First-principles data

[r2SCAN] Al2 Ca1 Hf1 O6 (P2₁/m): crystallographic density D_x = 6.25 g cm⁻³, decomposition energy ΔE_d (compound minus competing phases) = 45 meV per atom, atomisation energy per atom = 6.71 eV atom⁻¹
[r2SCAN+U] Fe4 In2 Na1 O12 Sb1 (Pmna): crystallographic density D_x = 5.60 g cm⁻³, decomposition energy ΔE_d (compound minus competing phases) = 36 meV per atom
[r2SCAN] Al3 Cu8 Sb1 Ti4 (Pm3̄m): crystallographic density D_x = 6.77 g cm⁻³, decomposition energy ΔE_d (compound minus competing phases) = 96 meV per atom, atomisation energy per atom = 4.19 eV atom⁻¹, D(E_F) = 0.49 per eV per atom
[r2SCAN+U+rVV10] Mo1 O7 Ta2 (P2₁/c): crystallographic density D_x = 8.08 g cm⁻³, decomposition energy ΔE_d (compound minus competing phases) = 5 meV per atom, D(E_F) = 0.02 per eV per atom
[r2SCAN+U] Cu1 Mn3 O4 (C2/m): crystallographic density D_x = 4.84 g cm⁻³, decomposition energy ΔE_d (compound minus competing phases) = 102 meV per atom
[r2SCAN] B1 Sc2 (P3̄m1): crystallographic density D_x = 3.19 g cm⁻³, decomposition energy ΔE_d (compound minus competing phases) = 45 meV per atom, atomisation energy per atom = 5.16 eV atom⁻¹, D(E_F) = 0.76 per eV per atom
[r2SCAN] Ge3 Mo1 N4 (P6̄m2): crystallographic density D_x = 5.36 g cm⁻³, decomposition energy ΔE_d (compound minus competing phases) = 111 meV per atom, atomisation energy per atom = 4.71 eV atom⁻¹, D(E_F) = 0.09 per eV per atom
[r2SCAN] Nb1 O3 Rb1 (Cc): crystallographic density D_x = 4.85 g cm⁻³, decomposition energy ΔE_d (compound minus competing phases) = 39 meV per atom, atomisation energy per atom = 5.83 eV atom⁻¹
[r2SCAN] Ag15 Cr1 Cs48 Te16 (I4mm): crystallographic density D_x = 3.88 g cm⁻³, decomposition energy ΔE_d (compound minus competing phases) = 82 meV per atom, atomisation energy per atom = 2.11 eV atom⁻¹
[r2SCAN] ScZrMn3Co (Cmc21): crystallographic density D_x = 6.42 g cm⁻³, decomposition energy ΔE_d (compound minus competing phases) = 37 meV per atom, atomisation energy per atom = 4.20 eV atom⁻¹, D(E_F) = 0.83 per eV per atom
[r2SCAN] Cu2 Ni2 Pd1 (I4/mmm): crystallographic density D_x = 9.84 g cm⁻³, decomposition energy ΔE_d (compound minus competing phases) = 80 meV per atom, atomisation energy per atom = 4.23 eV atom⁻¹, D(E_F) = 0.65 per eV per atom
[r2SCAN] Ir4 Si3 (I4̄3d): crystallographic density D_x = 14.05 g cm⁻³, decomposition energy ΔE_d (compound minus competing phases) = 570 meV per atom, atomisation energy per atom = 6.20 eV atom⁻¹, D(E_F) = 0.31 per eV per atom
[r2SCAN+rVV10] Sb2 Zn1 (Pna2₁), non-spin-polarized: crystallographic density D_x = 5.58 g cm⁻³, atomisation energy per atom = 2.47 eV atom⁻¹
[r2SCAN+rVV10] P2 Re1 Rh1 (C2/m): crystallographic density D_x = 9.71 g cm⁻³, atomisation energy per atom = 5.70 eV atom⁻¹, D(E_F) = 0.319 per eV per atom
[r2SCAN+rVV10] In2GeTe4 (P3): crystallographic density D_x = 5.85 g cm⁻³, decomposition energy ΔE_d (compound minus competing phases) = 18 meV per atom, atomisation energy per atom = 3.08 eV atom⁻¹
[r2SCAN+rVV10] In2AlAsP2 (I-4m2): crystallographic density D_x = 4.46 g cm⁻³, decomposition energy ΔE_d (compound minus competing phases) = 28 meV per atom, atomisation energy per atom = 3.65 eV atom⁻¹
[r2SCAN] Be5 Fe5 Ga1 Si4 (I4): crystallographic density D_x = 5.75 g cm⁻³, decomposition energy ΔE_d (compound minus competing phases) = 100 meV per atom, atomisation energy per atom = 4.41 eV atom⁻¹, D(E_F) = 0.41 per eV per atom
[r2SCAN+U] NiFeHTeO6 (P1): crystallographic density D_x = 5.60 g cm⁻³, decomposition energy ΔE_d (compound minus competing phases) = 47 meV per atom
[r2SCAN+rVV10] Cu1 O4 Ru1 (P2₁/c): crystallographic density D_x = 6.32 g cm⁻³, atomisation energy per atom = 4.60 eV atom⁻¹, D(E_F) = 0.562 per eV per atom
[r2SCAN+rVV10] NiAs-type PtSb (P6₃/mmc), non-spin-polarized: crystallographic density D_x = 12.74 g cm⁻³, atomisation energy per atom = 4.88 eV atom⁻¹, D(E_F) = 0.423 per eV per atom
[r2SCAN] Y3Si5 (P21/c), no spin: crystallographic density D_x = 4.18 g cm⁻³, atomisation energy per atom = 5.17 eV atom⁻¹, D(E_F) = 0.302 per eV per atom
[r2SCAN] Ca1 Cu4 Sn1 (F4̄3m): crystallographic density D_x = 7.40 g cm⁻³, decomposition energy ΔE_d (compound minus competing phases) = 43 meV per atom, atomisation energy per atom = 3.69 eV atom⁻¹, D(E_F) = 0.03 per eV per atom
[r2SCAN] Ge2 In1 (P3̄m1): crystallographic density D_x = 5.83 g cm⁻³, atomisation energy per atom = 3.38 eV atom⁻¹, D(E_F) = 0.15 per eV per atom
[r2SCAN+rVV10] Ir1 Ru1 Se6 Ta1 (Pmn2₁): crystallographic density D_x = 8.17 g cm⁻³, decomposition energy ΔE_d (compound minus competing phases) = 47 meV per atom, atomisation energy per atom = 4.95 eV atom⁻¹
[r2SCAN] Lu1 Nb1 O3 (Ima2): crystallographic density D_x = 8.61 g cm⁻³, decomposition energy ΔE_d (compound minus competing phases) = -44 meV per atom, atomisation energy per atom = 7.15 eV atom⁻¹
[r2SCAN] Sc4MgSi2 (P31m): crystallographic density D_x = 2.89 g cm⁻³, decomposition energy ΔE_d (compound minus competing phases) = 105 meV per atom, atomisation energy per atom = 4.40 eV atom⁻¹, D(E_F) = 0.68 per eV per atom
[r2SCAN] O6 S1 Sr3 (P1̄): crystallographic density D_x = 4.19 g cm⁻³, decomposition energy ΔE_d (compound minus competing phases) = 126 meV per atom, atomisation energy per atom = 5.06 eV atom⁻¹
[r2SCAN+U+rVV10] CoThCl6 (C2/c): crystallographic density D_x = 4.19 g cm⁻³, decomposition energy ΔE_d (compound minus competing phases) = 24 meV per atom
[r2SCAN] inverse Heusler Mn₂RuGa: crystallographic density D_x = 8.37 g cm⁻³, decomposition energy ΔE_d (compound minus competing phases) = -36 meV per atom, D(E_F) = 0.34 per eV per atom
[r2SCAN] As2 Ba1 Fe1 Zn1 (P4/nmm): crystallographic density D_x = 6.10 g cm⁻³, decomposition energy ΔE_d (compound minus competing phases) = 13 meV per atom, atomisation energy per atom = 3.53 eV atom⁻¹, D(E_F) = 0.03 per eV per atom
[r2SCAN] Zr5Al3C2 (Cmcm): crystallographic density D_x = 5.38 g cm⁻³, decomposition energy ΔE_d (compound minus competing phases) = 60 meV per atom, atomisation energy per atom = 6.13 eV atom⁻¹, D(E_F) = 0.39 per eV per atom
[r2SCAN] In2 O3 W1 (P2₁/c): crystallographic density D_x = 7.42 g cm⁻³, atomisation energy per atom = 5.08 eV atom⁻¹, D(E_F) = 0.21 per eV per atom